With r2SCAN-D4//ωB97X-D3(BJ), we obtain for the gas-phase dissociative electron attachment e⁻ + PH2(vinyl) → PH(vinyl) + H⁻ (remark: not checked against measurements) a thermochemical threshold energy at 0 K of 2.34 eV.

Calculations on a C atom (bonded to O and 2 F) of gaseous carbonyl fluoride (COF2) (isolated gas-phase molecule) with PBEsol ΔSCF on r2SCAN+rVV10 geometries yield a core-level C 1s binding energy (from the vacuum level, calibrated to one measured line) of 299.25 eV and a core-level C 1s binding-energy shift (relative to C bonded to 4 H in gaseous CH4) of 8.41 eV.

Calculations on the reaction Cu(Me2amd)* + H(Me2amd)(g) → Cu(Me2amd)2* + 0.5 H2(g) (Me2amd = N,N'-dimethylacetamidinate) at the added Cu atom (originally bonded to 3 Cu) on Cu(111) with an adatom (1.37 nm² cell) with r2SCAN+rVV10 (remark: not checked against measurements) yield a reaction energy of the ligand's uptake of -1.44 eV.

With r²SCAN, we obtain for an O vacancy in amorphous In-Zn oxide (In:Zn = 2:1) (168-atom sample no. 4) (remark: a learned potential made the glass; not checked against measurements) a mean energy over all O sites, relative to the most stable form found (charge +2, each only locally relaxed) of 1.41 eV and a standard deviation of the energy over all O sites (charge +2, each only locally relaxed) of 0.57 eV.

Calculations on an ordered monolayer of the thiol C12H23F3S (R-SH → RS* + ½ H2, R = 12,12,12-trifluorododecyl) on pristine (0001) facet of Ru (4.54 molecules/nm², 2 per cell) with BEEF-vdW on rev-vdW-DF2 geometries (remark: this kind of calculation missed its lab check; such changes were mostly too negative) yield a change in work function on coating of 0.41 eV.

Calculations on cleavage through a sheet of Y on Al sites in the (111) plane of Al in Fm-3m (3.63 Y per nm² or 1 per 4 primitive cells of the plane, neutral cell, cut between atomic planes 2.30 Å apart) with r²SCAN (remark: this method missed its lab check) yield a change in the relaxed work of separation per Y atom (its segregation energy from the crystal to the new surface, negative if it embrittles) of -0.48 eV and a relative change in the relaxed work of separation (from the pure crystal's) of -14.9 %.

With LDA, we obtain for rock-salt MgO with 4 Be for Mg in 16 formula units (one quasi-random cell, (111) film at -2% biaxial strain, space group P1) (remark: not checked against measurements; for one orientation of the dopants) a computed band gap of 4.94 eV.

With optB88-vdW//rev-vdW-DF2, we obtain for CHNH2 adsorbed on Si-terminated HfSi(210) (axes b < c < a) (remark: the same calculation in rev-vdW-DF2 missed its lab check) a formation energy (against CH4(g), NH3(g) and H2(g)) of 0.52 eV.

Calculations on F⁻ attack on SiH₃-Br in water with cleavage of the Si–Br bond (explicit solvation by 3 further H2O, 1 mol dm⁻³ etchant, by an associative mechanism) with r2SCAN-D4/SMD//B3LYP-D4 (remark: this method missed its lab check; no saddle was found, so a constrained structure stands in for it; in ωB97M-V/SMD it lies below a neighboring minimum, so is no barrier from that side) yield a Gibbs energy of the first transition state relative to the separated reactants (Si-F forms, 25 °C) of 27.5 kJ/mol.

With r2SCAN ΔSCF, we obtain for a Si atom (bonded to 4 O at 1.60 to 1.62 Å; 5.2 Å into the amorphous SiO2 from the electrode's outer plane) in a stack of a-SiO₂ between two Mo(110) contacts (1.8 extra O/nm²) (remark: atoms' shifts narrowly missed their lab check; one small model of the interface; the stack has a lower, rebuilt form; the shift's zero is unsure by a few tenths of an eV; the frozen core made Si's shifts 12% too large in test molecules) a core-level Si 2p binding-energy shift (relative to the mean line 3 to 5.5 Å from the metal in the amorphous SiO2) of -0.01 eV.

Calculations on the reaction H* + H* → H2(g) (recombinative desorption) at the two atoms of one dimer (Si-H and Ge-H) on otherwise Cl-covered Si(001)-2×1 (2.36 nm² cell) with transition-state theory on rev-vdW-DF2//r2SCAN+rVV10 (remark: r2SCAN+rVV10 missed its lab check on barriers; a higher saddle may lie on the way; other bonds change too; the surface rearranged as it relaxed) yield a log10 of the rate constant of crossing the barrier in s⁻¹ (400 °C) of -1.2, a log10 of the rate constant of crossing the barrier in s⁻¹ (600 °C) of 2.2, a log10 of the rate constant of crossing the barrier in s⁻¹ (800 °C) of 4.3 and a log10 of the rate constant of crossing the barrier in s⁻¹ (1000 °C) of 5.8.

Calculations on an H atom (neighbours Zn at 1.60 Å (which has 3 O), Zn at 1.70 Å (3 O); nearest O at 2.72 and 2.73 Å) at an O vacancy holding one H (charge 0; as H on metal; the missing O was bonded to 4 Zn; nearest metals Zn at 1.7 Å, Zn at 2.1 Å, Zn at 2.2 Å, Zn at 2.7 Å and Ga at 3.2 Å) in amorphous GaZnO_x (Ga/Zn = 1/5) with r²SCAN (remark: a learned potential made the glass; it may ionize in a larger cell; this form is never the stable one in HSE06) yield a net s spin on the atom (in its PAW sphere) of 0.015 electrons.

Calculations on the initial uptake of bis(ethylcyclopentadienyl)ruthenium after the inhibitor acetylacetone (enol) (100 Pa; a layer with a one-molecule gap in each cell wherever it stays) on pristine Ru(0001) against a methylated amorphous SiO₂ model of SiOCH bearing 2.8 Si-CH₃ and 1.4 OH groups per nm² (gas-phase precursor at a pressure of 10 Pa) with transition-state theory on rev-vdW-DF2//r2SCAN+rVV10 (no better than guessing on published processes) (remark: this method missed its lab check on sticking probabilities; first steps on ideal surfaces, not a film's selectivity; one patch of a glass that a learned potential made; the limits are for a further step that takes 1 s or no time; the slab may have a lower form; this approach missed its lab check on selectivity; uptake on Ru(0001) may be too high; uptake on SiOCH may be too high) yield a lower limit of log10 of the uptake rate on Ru(0001) over that on SiOCH (150 °C) of 17.8 and a upper limit of log10 of the uptake rate on Ru(0001) over that on SiOCH (150 °C) of 20.7.

Calculations on gaseous P(SH)2⁻ (anion of: bis(sulfanyl)phosphorus) with ωB97M-V//ωB97X-D3(BJ) yield a ground-state spin multiplicity of 1.

With HSE06 on r2SCAN+rVV10 geometries, we obtain for Pca2₁ ZrO₂ ((111) film, equibiaxial strain 0%, lowest known unconstrained path from this search for polarization switching in 32 f.u.) a computed band gap (at the transition state) of 5.82 eV.

With r2SCAN ΔSCF on r2SCAN+rVV10 geometries, we obtain for a surface Zn atom (bonded to 4 O; 1.2 Å below the adsorbate-free surface's top heavy atom; one of 3 alike) beside the adsorbed product of the step O-H* + GaMe3 → O-GaMe2* + CH4 on hydroxylated wurtzite ZnO(0001), with 5.6 bridging OH per nm² (coverage 0.92 per nm²) (remark: its lab check passed, but had no case like this; the slab has an unscreened polarization field; the product may have lower forms) a final-state (screening) part of the Zn 2p3/2 shift (relative to the substrate's own line) of 0.23 eV.